First-principles data

| crystal | symmetry | theory | result |
|---|---|---|---|
| ordered LaGa₁.₅Al₂.₅ | P4̄m2 | r2SCAN | La 5d projected DOS at the Fermi level (states/eV per La atom) 0.82; La 4f projected DOS at the Fermi level (states/eV per La atom) 0.18; Ga 4s projected DOS at the Fermi level (states/eV per Ga atom) 0.12; Ga 4p projected DOS at the Fermi level (states/eV per Ga atom) 0.21; Al 3p projected DOS at the Fermi level (states/eV per Al atom) 0.22 |
| Na₈EuSn₆ | P2₁/m | r2SCAN | Eu 5d projected DOS at the Fermi level (states/eV per Eu atom) 0.20; Eu 4f projected DOS at the Fermi level (states/eV per Eu atom) 0.39; Sn 5s projected DOS at the Fermi level (states/eV per Sn atom) 0.025; Sn 5p projected DOS at the Fermi level (states/eV per Sn atom) 0.24 |
| VMoCo6 | P-6m2 | r2SCAN | V 3d projected DOS at the Fermi level (states/eV per V atom) 0.18; Mo 4d projected DOS at the Fermi level (states/eV per Mo atom) 0.24; Co 3d projected DOS at the Fermi level (states/eV per Co atom) 0.31 |
| Ti₃MoC₃ | Cmcm | r2SCAN | Ti 3d projected DOS at the Fermi level (states/eV per Ti atom) 0.36; Mo 4d projected DOS at the Fermi level (states/eV per Mo atom) 0.58; C 2p projected DOS at the Fermi level (states/eV per C atom) 0.089 |
| Ca₃Zn₈Ga | R3m | r2SCAN | Ca 3d projected DOS at the Fermi level (states/eV per Ca atom) 0.54; Zn 3d projected DOS at the Fermi level (states/eV per Zn atom) 0.008; Ga 4s projected DOS at the Fermi level (states/eV per Ga atom) 0.076; Ga 4p projected DOS at the Fermi level (states/eV per Ga atom) 0.39 |
| Pd₈Cu₂S | Immm | r2SCAN | Pd 4d projected DOS at the Fermi level (states/eV per Pd atom) 0.60; Cu 3d projected DOS at the Fermi level (states/eV per Cu atom) 0.33; S 3p projected DOS at the Fermi level (states/eV per S atom) 0.55 |
| Sr₃Ag₄Au₂ | C2/m | r2SCAN | Sr 4d projected DOS at the Fermi level (states/eV per Sr atom) 0.39; Ag 4d projected DOS at the Fermi level (states/eV per Ag atom) 0.026; Au 5d projected DOS at the Fermi level (states/eV per Au atom) 0.040 |
| La5RuZn2 | Pbam | r2SCAN | La 5d projected DOS at the Fermi level (states/eV per La atom) 1.09; La 4f projected DOS at the Fermi level (states/eV per La atom) 0.11; Ru 4d projected DOS at the Fermi level (states/eV per Ru atom) 0.33; Zn 3d projected DOS at the Fermi level (states/eV per Zn atom) 0.014 |
| Zr₆Co₂Rh | Immm | r2SCAN | Zr 4d projected DOS at the Fermi level (states/eV per Zr atom) 0.77; Co 3d projected DOS at the Fermi level (states/eV per Co atom) 0.43; Rh 4d projected DOS at the Fermi level (states/eV per Rh atom) 0.33 |
| Li₂CuSn | F4̄3m | r2SCAN | Cu 3d projected DOS at the Fermi level (states/eV per Cu atom) 0.12; Sn 5s projected DOS at the Fermi level (states/eV per Sn atom) 0.026; Sn 5p projected DOS at the Fermi level (states/eV per Sn atom) 0.69 |
| ordered Hf₀.₅Ti₀.₅Zn | P4/mmm | r2SCAN | Hf 5d projected DOS at the Fermi level (states/eV per Hf atom) 0.34; Ti 3d projected DOS at the Fermi level (states/eV per Ti atom) 0.47; Zn 3d projected DOS at the Fermi level (states/eV per Zn atom) 0.007 |
| La2Pt4As3P | P-4m2 | r2SCAN | La 5d projected DOS at the Fermi level (states/eV per La atom) 0.23; La 4f projected DOS at the Fermi level (states/eV per La atom) 0.068; Pt 5d projected DOS at the Fermi level (states/eV per Pt atom) 0.22; As 4s projected DOS at the Fermi level (states/eV per As atom) 0.026; As 4p projected DOS at the Fermi level (states/eV per As atom) 0.23; P 3p projected DOS at the Fermi level (states/eV per P atom) 0.18 |
| Sc₆CoNi₅ | Cmmm | r2SCAN | Sc 3d projected DOS at the Fermi level (states/eV per Sc atom) 0.41; Co 3d projected DOS at the Fermi level (states/eV per Co atom) 0.22; Ni 3d projected DOS at the Fermi level (states/eV per Ni atom) 0.37 |
| MnRh₄Ir | Cmmm | r2SCAN | Mn 3d projected DOS at the Fermi level (states/eV per Mn atom) 0.47; Rh 4d projected DOS at the Fermi level (states/eV per Rh atom) 0.99; Ir 5d projected DOS at the Fermi level (states/eV per Ir atom) 0.85 |
| Sc₅HfAl₆ | Immm | r2SCAN | Sc 3d projected DOS at the Fermi level (states/eV per Sc atom) 0.63; Hf 5d projected DOS at the Fermi level (states/eV per Hf atom) 0.87; Al 3p projected DOS at the Fermi level (states/eV per Al atom) 0.096 |
| La₄IrTe₃ | P2/c | r²SCAN+rVV10 | La 5d projected DOS at the Fermi level (states/eV per La atom) 0.80; La 4f projected DOS at the Fermi level (states/eV per La atom) 0.065; Ir 5d projected DOS at the Fermi level (states/eV per Ir atom) 0.11; Te 5s projected DOS at the Fermi level (states/eV per Te atom) 0.004; Te 5p projected DOS at the Fermi level (states/eV per Te atom) 0.067 |
| Ba6Rh5O16 | Cmce | r2SCAN | Ba 5d projected DOS at the Fermi level (states/eV per Ba atom) 0.036; Rh 4d projected DOS at the Fermi level (states/eV per Rh atom) 0.66; O 2p projected DOS at the Fermi level (states/eV per O atom) 0.19 |
| Cu₃SeS | P6₃mc | r2SCAN | Cu 3d projected DOS at the Fermi level (states/eV per Cu atom) 0.45; Se 4p projected DOS at the Fermi level (states/eV per Se atom) 0.67; S 3p projected DOS at the Fermi level (states/eV per S atom) 0.69 |
| Nb₁₄MoIr | P4/mmm | r2SCAN | Nb 4d projected DOS at the Fermi level (states/eV per Nb atom) 0.85; Mo 4d projected DOS at the Fermi level (states/eV per Mo atom) 0.70; Ir 5d projected DOS at the Fermi level (states/eV per Ir atom) 0.32 |
| CaPd6Au5 | Immm | r2SCAN | Ca 3d projected DOS at the Fermi level (states/eV per Ca atom) 0.10; Pd 4d projected DOS at the Fermi level (states/eV per Pd atom) 0.29; Au 5d projected DOS at the Fermi level (states/eV per Au atom) 0.13 |
| WIrB₄ | P6̄m2 | r2SCAN | W 5d projected DOS at the Fermi level (states/eV per W atom) 0.39; Ir 5d projected DOS at the Fermi level (states/eV per Ir atom) 0.81; B 2p projected DOS at the Fermi level (states/eV per B atom) 0.13 |
| Ca3Al4Si2 | P-62m | r2SCAN | Ca 3d projected DOS at the Fermi level (states/eV per Ca atom) 0.34; Al 3p projected DOS at the Fermi level (states/eV per Al atom) 0.30; Si 3p projected DOS at the Fermi level (states/eV per Si atom) 0.29 |
| CaLa₂MgRu | P4/mmm | r2SCAN | Ca 3d projected DOS at the Fermi level (states/eV per Ca atom) 0.56; La 5d projected DOS at the Fermi level (states/eV per La atom) 0.79; La 4f projected DOS at the Fermi level (states/eV per La atom) 0.079; Ru 4d projected DOS at the Fermi level (states/eV per Ru atom) 0.41 |
| HoZn₃ | Pnma | r2SCAN | Ho 5d projected DOS at the Fermi level (states/eV per Ho atom) 0.95; Zn 3d projected DOS at the Fermi level (states/eV per Zn atom) 0.010 |